{"compound": "CH2CH(CH2)O* → CH2CHCH2* + O* on Mo(110)", "method": "optB88-vdW//rev-vdW-DF2", "remark": "not checked against measurements", "energy change of the surface reaction, each species adsorbed on its own [eV]": -1.90}
{"compound": "surface reaction WF(ads) → W(ads) + F(ads) on Si-terminated t-WSi2(112), t = tetragonal", "method": "r²SCAN+rVV10//rev-vdW-DF2", "remark": "this method puts whole depositions too far uphill", "energy change of the surface reaction, each species adsorbed on its own [eV]": 0.50}
{"compound": "transfer of the cyclo-CCHCHCHCHCH ligand from the Ru adatom of Ru(cyclo-CCHCHCHCHCH)* to the Ru(0001) surface", "method": "r²SCAN+rVV10//rev-vdW-DF2", "remark": "this method puts whole depositions too far uphill", "energy change of the surface reaction, each species adsorbed on its own [eV]": 0.10}
{"compound": "the reaction CoH(PF2)(PF3)2* → CoH(PF3)2* + PF2* on Al/Co-terminated CoAl(110)", "method": "rev-vdW-DF2", "remark": "this method puts whole depositions too far uphill; the program warned about an electronic state", "energy change of the surface reaction, each species adsorbed on its own [eV]": 0.04}
{"compound": "clean TiN(100)", "system": "reaction Hthd → C11H19O2* + H* (by C-H scission, with the H going to the surface's N; Hthd = 2,2,6,6-tetramethyl-3,5-heptanedione (enol)), simulation cell cross-section 1.78 nm²", "method": "r²SCAN+rVV10", "remark": "not checked against measurements", "reaction energy from the separated reactants to the adsorbed products [eV]": -0.36}
{"compound": "reaction Rh(CH2CHCH2)3* + O* → Rh(CH2CHCH2)2* + CH2CHCH2O* on Rh(111) precovered with 5.7 CO per nm²", "system": "cell cross-section 1.57 nm^2", "method": "optB88-vdW//rev-vdW-DF2", "remark": "this method puts whole depositions too far uphill", "energy change of the surface reaction, each species adsorbed on its own [eV]": -1.44}
{"compound": "amorphous TiO2 film surface with an areal OH density of 4.1/nm²", "system": "reaction O-[C6H11]* + MoCl5 → O-MoCl4* + [C6H11]Cl at a full inhibitor layer of 3-hexyne (bound by hexyne + H* → C6H11*; 2.7 per nm²), simulation cell cross-section 1.46 nm²", "method": "HSE06-D3(BJ)//r²SCAN+rVV10", "remark": "not checked against measurements; one patch of a glass that a learned potential made", "reaction energy from the separated reactants to the adsorbed products [eV]": -1.84}
{"compound": "conversion of the ring species cyclo[CCH2CH2CHCHCH2CH2CH]* to cyclo[CCH2CH2CCHCH2CH2CH]* with release of H* onto Ir(211)", "method": "r²SCAN+rVV10//rev-vdW-DF2", "remark": "not checked against measurements", "energy change of the surface reaction, each species adsorbed on its own [eV]": -0.35}
{"compound": "GeO2 with an amorphous structure", "system": "reaction Ge-O + HF → Ge-F + H-O of one molecule with one Ge-O bond, one scissile bond of 1.76 Å selected for a low-lying transition state, with 4 O around the target Ge and 2 Ge around the leaving O, whose other bond is at 110° to it", "method": "r²SCAN on r²SCAN+rVV10 geometries", "remark": "the same calculation in r2SCAN+rVV10 missed its lab check on reaction energies; a learned potential made the glass; the attacked bond doesn't fully break", "reaction energy ΔE referenced to the isolated molecule and the bare glass, negative if favorable [eV]": -0.53}
{"compound": "methylated amorphous SiO2 with 2.8 Si-CH3/nm² and 1.4 OH/nm² (model of SiOCH)", "system": "reaction O-[C3H9Si]* + CoCp2 → O-Co(C5H5)* + [C3H9Si]C5H5 (CoCp2 = bis(cyclopentadienyl)cobalt) at a full inhibitor layer of (dimethylamino)trimethylsilane (bound by SiMe3(NMe2) + H* → SiC3H9* + C2H7N; 0.7 per nm²), simulation cell cross-section 1.45 nm²", "method": "HSE06-D3(BJ)//r²SCAN+rVV10", "remark": "not checked against measurements; one patch of a glass that a learned potential made; the slab may have a lower form", "reaction energy from the separated reactants to the adsorbed products [eV]": 1.29}
{"compound": "clean C54-TiSi2(001) surface", "system": "reaction Ru(cymene)(chd) → Ru(cymene)* + chd* (with further changes of bonds; Ru(cymene)(chd) = (1,3-cyclohexadiene)(p-cymene)ruthenium), simulation cell cross-section 1.57 nm²", "method": "r²SCAN+rVV10", "remark": "not checked against measurements; the slab has a lower form", "reaction energy from the separated reactants to the adsorbed products [eV]": -3.88}
{"compound": "otherwise hydrogen-covered silicon (001)-(2×1) surface", "system": "reaction SiH3* + H* → SiH2* + H2(g) (elimination from an adsorbed fragment; the group's H leaves with the other site's H) at the two atoms of one dimer (Ge-SiH3 and Ge-H), periodic surface cell, 2.36 nm²", "method": "HSE06-D3(BJ)//r²SCAN+rVV10", "remark": "not checked against measurements; the path's product lies well above the lowest", "reaction energy to the separated products [eV]": 2.42}
{"compound": "elementary step CH2* + * → CH* + H* on Mo5Si3(110) with Si termination", "method": "r²SCAN+rVV10//rev-vdW-DF2", "remark": "not checked against measurements", "energy change of the surface reaction, each species adsorbed on its own [eV]": -0.19}
{"compound": "amorphous Al2O3 with 7.2 OH per nm²", "system": "reaction O-H* + Mo(MeCp)(CO)2(NO) → O-Mo(CO)2(NO)* + MeCpH (Mo(MeCp)(CO)2(NO) = dicarbonyl(methylcyclopentadienyl)(nitrosyl)molybdenum) at a full inhibitor layer of bis(dimethylamino)dimethylsilane (bound by SiMe2(NMe2)2 + H* → SiC4H12N* + C2H7N; 1.8 per nm²), 1.11 nm² cell", "method": "rev-vdW-DF2//r²SCAN+rVV10", "remark": "not checked against measurements; one patch of a glass that a learned potential made; the slab has a lower form", "reaction energy from the separated reactants to the adsorbed products [eV]": 1.69, "reaction energy from the separated reactants to the separated products [eV]": 1.07}
{"compound": "elementary step MoBr2* + * → MoBr* + Br* on Mo3Si(110) with Si termination", "method": "rev-vdW-DF2", "remark": "this method puts whole depositions too far uphill", "energy change of the surface reaction, each species adsorbed on its own [eV]": 0.30}
{"compound": "surface reaction C5H4(C2H5)* + O* → cyclo[C(CHCH3)CHCHCHCH]* + OH* on the (111) facet of Ni", "method": "optB88-vdW//rev-vdW-DF2", "remark": "not checked against measurements", "energy change of the surface reaction, each species adsorbed on its own [eV]": -0.07}
{"compound": "CO(a) → C(a) + O(a) over the Ni/Si-terminated NiSi(111) facet", "method": "r²SCAN+rVV10//rev-vdW-DF2", "remark": "not checked against measurements; the surface itself rearranges", "energy change of the surface reaction, each species adsorbed on its own [eV]": -1.48}
{"compound": "amorphous HfO2 with 6.7 OH per nm²", "system": "reaction O-H* + Hf(NEtMe)4 → O-Hf(NEtMe)3* + HNEtMe (Hf(NEtMe)4 = tetrakis(ethylmethylamido)hafnium) at a full inhibitor layer of acetic acid (bound by AcOH + OH* → C2H3O2* + H2O; 6.7 per nm²), less one molecule per cell,, 1.19 nm² cell", "method": "ωB97M-V//r²SCAN+rVV10", "remark": "not checked against measurements; a surface atom is drawn up, over an unknown barrier; one patch of a glass that a learned potential made", "reaction energy from the separated reactants to the adsorbed products [eV]": -0.99}
{"compound": "CH3C(CH2)CH2* dissociation to CH3C(CH)CH2* + H* over ε-TaN(10-11) with N termination", "method": "r²SCAN+rVV10//rev-vdW-DF2", "remark": "not checked against measurements", "energy change of the surface reaction, each species adsorbed on its own [eV]": -0.82}
{"compound": "the reaction MoO(NH)Cl3* → MoOCl3* + NH* on Mo/N-terminated β-Mo2N(001)", "method": "r²SCAN+rVV10//rev-vdW-DF2", "remark": "this method puts whole depositions too far uphill", "energy change of the surface reaction, each species adsorbed on its own [eV]": -0.61}
{"compound": "Si3H8 dissociation into SiH3SiH2 and SiH3 on the Si-terminated (011) surface of PtSi (lattice axes b < a < c)", "method": "RPBE//rev-vdW-DF2", "remark": "not checked against measurements", "energy change of the surface reaction, each species adsorbed on its own [eV]": -1.52}
{"compound": "otherwise H-covered Si(001)-2×1 under +3.0% in-plane strain", "system": "reaction Cl* + H* → HCl(g) (recombinative desorption) at the two atoms of one dimer (Si-Cl and Si-H), periodic surface cell, 2.51 nm²", "method": "rev-vdW-DF2//r²SCAN+rVV10", "remark": "not checked against measurements", "reaction energy to the separated products [eV]": 2.79, "ΔE_r to the adsorbed product state, prior to desorption [eV]": 2.53, "desorption energy of the gas-phase product [eV]": 0.26}
{"compound": "CH3NC(CH3)NC* → CH3CNCH3* + CN* on Al/Rh-terminated RhAl(110)", "method": "RPBE//rev-vdW-DF2", "remark": "not checked against measurements", "energy change of the surface reaction, each species adsorbed on its own [eV]": 0.23}
{"compound": "cleavage of the bond to Cl in SiClN(C(CH3)(NCH(CH3)2))(CH(CH3)2)* yielding SiN(C(CH3)(NCH(CH3)2))(CH(CH3)2)* and one Cl adatom on the Ni-terminated δ-Ni2Si(100) slab (bulk axes b < a < c)", "method": "rev-vdW-DF2", "remark": "not checked against measurements; the surface itself rearranges", "energy change of the surface reaction, each species adsorbed on its own [eV]": -0.23}
{"compound": "amorphous SiOₓ with x = 1.5 (modelled as Si44O66)", "system": "reaction Si-Si + HF → Si-F + H-Si of one molecule with one Si-Si bond, at one 2.33 Å bond picked for a low transition state, with the attacked Si bonded to 2 O and 2 Si, and the leaving Si to 2 O and 2 Si at angles of 101°, 111° and 122° to the bond", "method": "r²SCAN+rVV10", "remark": "this method missed its lab check on reaction energies; the glass is a bond-switching model", "reaction energy ΔE referenced to the isolated molecule and the bare glass, negative if favorable [eV]": -0.97}
{"compound": "reaction Al(Me-amd)Cl* → AlCl* + Me-amd* on Al-terminated θ-CuAl2(001)", "system": "Me-amd: N,N'-dimethylacetamidinate", "method": "optB88-vdW//rev-vdW-DF2", "remark": "this method puts whole depositions too far uphill", "energy change of the surface reaction, each species adsorbed on its own [eV]": 0.51}
{"compound": "clean Cu(111) surface", "system": "reaction Mo(NtBu)2(NMe2)2 → Mo(NtBu)2(NMe2)* + NMe2* (Mo(NtBu)2(NMe2)2 = bis(tert-butylimido)bis(dimethylamido)molybdenum), simulation cell cross-section 1.48 nm²", "method": "RPBE//r²SCAN+rVV10", "remark": "not checked against measurements", "energy change from isolated reactants to adsorbed products, surface annealed [eV]": 1.54}
{"compound": "amorphous Si2N2O with surface coverages of 1.7 nm⁻² for NH2, 3.4 nm⁻² for OH and 3.4 nm⁻² for NH", "system": "reaction O-H* + Ge2H6 → O-GeH2(GeH3)* + H2, simulation cell cross-section 1.18 nm²", "method": "ωB97M-V//r²SCAN+rVV10", "remark": "not checked against measurements; its edge-sharing tetrahedra may be unusually reactive; one patch of a glass that a learned potential made; the slab has a lower form", "reaction energy from the separated reactants to the adsorbed products [eV]": -0.33, "reaction energy from the separated reactants to the separated products [eV]": -0.27, "ΔE_rxn (separated reactants → separated products, surface annealed) [eV]": -0.38, "E_des of the gaseous product [eV]": 0.06}
{"compound": "Al(CH3CH(CH2)CH3)(Me-amd) dissociation to Al(CH3CH(CH2)CH3) + Me-amd on Al3Sc(111) (Al/Sc-terminated, all species adsorbed)", "system": "Me-amd: N,N'-dimethylacetamidinate", "method": "r²SCAN+rVV10//rev-vdW-DF2", "remark": "this method puts whole depositions too far uphill", "energy change of the surface reaction, each species adsorbed on its own [eV]": -0.02}
{"compound": "elementary step SiH4* + F* → SiH3* + HF* on hexagonal MoSi2(10-11) with Si termination", "method": "optB88-vdW//rev-vdW-DF2", "remark": "not checked against measurements", "energy change of the surface reaction, each species adsorbed on its own [eV]": 0.64}
{"compound": "model ruthenium native oxide, disordered RuO2 on Ru(0001), OH density 3.8 per nm²", "system": "reaction [C2H3O2]* + HfCl4 → Cl* + [C2H3O2]HfCl3* at a full inhibitor layer of acetic acid (bound by AcOH + OH* → C2H3O2* + H2O; 3.8 per nm²), simulation cell cross-section 1.57 nm²", "method": "rev-vdW-DF2//r²SCAN+rVV10", "remark": "not checked against measurements; its electronic state is in doubt; one patch of a glass that a learned potential made; other bonds change too", "reaction energy from the separated reactants to the adsorbed products [eV]": 0.13}
{"compound": "Si(CH3)2* dissociation into SiCH3* and CH3* on Co(0001)", "method": "rev-vdW-DF2", "remark": "not checked against measurements", "energy change of the surface reaction, each species adsorbed on its own [eV]": -0.20}